Calculated properties

hybrid DFT (HSE06) predicts that wurtzite GaN with Li on 2.08% of the cation sites and Si on 4.17% of the cation sites (stress-free, one quasi-random Ga45Si2LiN48 cell) (remark: not checked against measurements) has a squared thickness-mode coupling factor k_t² of 1.6 %.
r²SCAN-D4//PBE0-D3(BJ) predicts that the gas-phase reaction AlMe2(hmds) → AlMe2 + hmds (hmds: bis(trimethylsilyl)amido) (remark: not checked against measurements) has a ΔH_diss(298 K) of the bond of 444.6 kJ mol⁻¹.
r²SCAN with semicore states gives an O atom (bonded to 3 In and 1 Zn at 1.92 to 2.28 Å) in a-InGaZnO (In:Ga:Zn = 3:1:2) (defect-free, melt-quenched sample 1) (remark: such values missed their lab check; a learned potential made the glass) a ¹⁷O quadrupolar coupling constant C_Q of -1.69 MHz.
hybrid DFT (HSE06) gives carbon-doped ZrO₂, monoclinic P21/c polymorph, 3.12% cation-site doping (0 GPa, Zr₃₁CO₆₄ quasirandom supercell, single configuration) (remark: not checked against measurements) an average high-frequency dielectric constant ε∞ of 4.43.
DFT (r2SCAN) gives monoclinic (P21/c) Hf0.5Zr0.5O2 with Ce on 12.5% of the cation sites (stress-free, one quasi-random Hf14Zr14Ce4O64 cell) (remark: not checked against measurements) an E − E_Pca2_1 of -28.4 meV per formula unit.
ωB97M-V//ωB97X-D3(BJ) gives gaseous MoCpMe (name: (cyclopentadienyl)(methyl)molybdenum) a molybdenum 4d content of the orbital containing the added electron in the relaxed negative ion of 57 %, a molybdenum 5s content of the orbital containing the added electron in the relaxed negative ion of 28 %, a hydrogen 1s content of the orbital containing the added electron in the relaxed negative ion of 7 %, a carbon 2p content of the orbital containing the added electron in the relaxed negative ion of 6 % and a r_rms (added-electron orbital, anion at its optimized geometry) of 1.9 angstrom.
r²SCAN + a Boltzmann size-effect model predicts that AlAu in P2₁/m, no. 11 ((100)-oriented single crystal, current direction [010], completely diffuse boundary scattering at the surfaces) (remark: not checked against measurements; its bulk resistivity comes from a calculation that missed its lab check) has a thin-film resistivity at 295 K and 5 nm thickness of 24.5 uOhm cm, a thin-film resistivity at 295 K and 10 nm thickness of 19.5 uOhm cm and a thin-film resistivity at 295 K and 20 nm thickness of 16.8 uOhm cm.
harmonic transition-state theory on RPBE//rev-vdW-DF2 gives the reaction CH3* → CH2* + H* on Ru(0001) a log10 of the rate constant of the forward reaction in s⁻¹ at 200 °C of 8.9, a log10 of the rate constant of the forward reaction in s⁻¹ at 300 °C of 9.6, a log10 of the rate constant of the forward reaction in s⁻¹ at 400 °C of 10.1 and a log10 of the reverse rate coefficient in s⁻¹ per surface site at 300 °C, for unit coverages of the reacting species of 7.7.
DLPNO-CCSD(T)/CBS//B3LYP-D4 plus ωB97M-V/SMD solvation gives the reaction of H₂O₂ with Ga(OH)₂(PH₂)(H₂O) in water to give H₂O and Ga(OH)₂(OPH₂)(H₂O) (1 M in pure H2O, no dissociation, no explicit solvent waters) (remark: checked against only a few measurements) a ΔrG(25 °C) of -344.1 kJ mol⁻¹.
LAK gives OsHfSi in P-62m, no. 189 (remark: not checked against measurements; the lattice has imaginary phonons at 295 K in one or more functionals) a Fermi surface area (both spin channels included) of 20.7 Å⁻², an average Fermi velocity of 5.77 ×10⁵ m/s and an electronic density of states at the Fermi energy, N(EF) of 0.395 states/(eV atom).
hybrid DFT (HSE06) predicts that the (P_{Si}–Va_{N}) defect complex in β-silicon nitride in P6₃/m, no. 176 (charge -3, spin 1/2, on the N site with 3 Si at a mean 1.74 Å, about Cs symmetry, nucleus: Si with 4 N at 1.63 to 1.78 Å, 4.07 Å from the atom with the most spin) (remark: its atoms moved far from the named sites; the isotropic part lacks core polarization) has a ²⁹Si Fermi contact term of -23.8 MHz and a b(²⁹Si) (A∥ = a + 2b) of -2.43 MHz.
scalar-relativistic PBE0 predicts that an isolated pair of neutral C and Pt atoms (lowest electronic state found, head-on collision, by centre-of-mass energy) (remark: not checked against measurements; lacks spin-orbit coupling, which matters here) has a minimum approach distance at an energy of 1 eV of 1.287 angstrom, a minimum approach distance at an energy of 3 eV of 1.253 angstrom, a minimum approach distance at an energy of 10 eV of 1.167 angstrom, a minimum approach distance at an energy of 30 eV of 1.032 angstrom and a minimum approach distance at an energy of 100 eV of 0.840 angstrom.
B3LYP-D4/C-PCM gives HF-assisted hydrolysis of the Si–N bond in the silicon nitride cluster model Si(OH)₃-N(SiH₃)₂ in aqueous solution (3 additional explicit water molecules, 1 M etchant, associative mechanism) (remark: this method missed its lab check; ωB97M-V's Si-N barriers are far below those from measured etch rates) a Gibbs free energy rise ΔG (25 °C, between the two barrier-defining points of ωB97M-V) of 79.3 kJ mol⁻¹.
DFT (r2SCAN) predicts that a Zn atom (bonded to 5 O; 2.65 Å from the defect) at an O vacancy holding one H (charge -1; as H on metal; the missing O was bonded to 1 Ga and 3 Zn; nearest metals Ga at 1.5 Å, Zn at 1.7 Å, Zn at 1.8 Å, Zn at 2.0 Å and Ga at 3.3 Å) in amorphous GaZnO_x (Ga/Zn = 1/1) (remark: such values missed their lab check; a learned potential made the glass; metals trap two of the electrons, and in HSE06 such forms are almost never as stable as charge +1) has a ⁶⁷Zn NMR quadrupolar coupling parameter C_Q of 14.8 MHz and an asymmetry ηQ of the quadrupole coupling tensor of 0.50.
DFT (PBEsol) gives the open [11-2] step on the (111) surface of copper (Cu) in Fm-3m, no. 225 (vicinal (354), 10.1 Å terraces, step height 1 ML, no reconstruction, Cu site with CN = 11 for r_cut = 3.03 Å) an atomic shift from the bulk-truncated position perpendicular to the vicinal plane (positive toward the vacuum) of 0.04 angstrom, an average change from bulk in the lengths of bonds to neighboring atoms of -0.1 % and an εd − EF (occupied states only) of -2.81 eV.
rev-vdW-DF2 gives the loss of one F atom from adsorbed SiFCH₃ to the Co/Si-terminated CoSi(100) surface, leaving SiCH₃* and F* (remark: not checked against measurements) a reaction energy with each species adsorbed separately of 0.27 eV.